Simulation summary

bare TiN(100), reaction [C4H9S]* + Mo(cht)(CO)3 → [C4H9S]Mo(cht)(CO)2* + CO (Mo(cht)(CO)3 = tricarbonyl(cycloheptatriene)molybdenum) at a full inhibitor layer of butanethiol (bound by BuSH → C4H9S* + ½ H2; 5.6 per nm²), 1.78 nm² cell, gas at 10 Pa | transition-state theory on optB88-vdW//r2SCAN+rVV10 (remark: not checked against measurements; from a constrained structure, not a true saddle; the reference layer relaxed to a lower form; with estimated vibrations) | log10 of the probability of reaction per gas-surface collision at 250 °C: -54.3
bare Mo(110) surface, reaction MoO2Cl2 → MoO2Cl* + Cl* at a full inhibitor layer of isopropanol (bound by iPrOH → C3H7O* + ½ H2; 3.9 per nm²), less one molecule per cell,, surface cell area 1.54 nm², p = 10 Pa | transition-state theory on r2SCAN+rVV10 (remark: not checked against measurements; an upper limit; with estimated vibrations) | log10 of the probability of reaction per gas-surface collision at 400 °C: 0.0
bare W(110), reaction MoOF4 → MoF4* + O*, 1.13 nm² cell, gas at 10 Pa | transition-state theory on rev-vdW-DF2//r2SCAN+rVV10 (remark: this method missed its lab check on sticking probabilities; a higher saddle may lie on the way) | log10 of the probability of reaction per gas-surface collision at 250 °C: 0.0
bare Ru(0001), reaction Mo(C6H6)2 → C12H11Mo* + H* (by C-H scission), 1.01 nm² cell, gas at 10 Pa | transition-state theory on optB88-vdW//r2SCAN+rVV10 (remark: r2SCAN+rVV10 missed its lab check on sticking probabilities; a structure isn't fully relaxed; crowded by its periodic images) | log10 of the probability of reaction per gas-surface collision at 250 °C: 0.0
amorphous HfO2 surface bearing 6.7 OH groups per nm², reaction [C2H5O]* + Hf(OtBu)4 → OtBu* + [C2H5O]Hf(OtBu)3 (Hf(OtBu)4 = tetrakis(tert-butoxo)hafnium) at a full inhibitor layer of ethanol (bound by EtOH + OH* → C2H5O* + H2O; 5.9 per nm²), surface cell area 1.19 nm², p = 10 Pa | transition-state theory on optB88-vdW//r2SCAN+rVV10 (remark: not checked against measurements; from a constrained structure, not a true saddle; one patch of a glass that a learned potential made; the constraint may raise the top; with estimated vibrations) | log10 of the probability of reaction per gas-surface collision at 250 °C: -27.2
a-Si3N4 with 4.3 NH2/nm² and 4.3 NH/nm², reaction N-H* + TiBr4 → N-TiBr3* + HBr, surface cell area 1.16 nm², p = 10 Pa | transition-state theory on ωB97M-V//r2SCAN+rVV10 (remark: r2SCAN+rVV10 missed its lab check on sticking probabilities; its edge-sharing tetrahedra may be unusually reactive; one patch of a glass that a learned potential made; the saddle may be that of another motion; the slab has a lower form) | log10 of the probability of reaction per gas-surface collision at 250 °C: -0.5